First-principles data

r2SCAN meta-GGA gives AlWB (space group Cmcm) a V/N of 11.5 Å³ per atom.
r2SCAN meta-GGA gives Ta7YO19 (space group P-6c2) a V/N of 12.3 Å³ per atom.
HSE06 hybrid DFT predicts that Hf2ThO6 (space group Pbcn) has a V/N of 13.2 Å³ per atom.
r2SCAN meta-GGA predicts that trigonal Ti2C (space group R-3m) has a V/N of 13.2 Å³ per atom.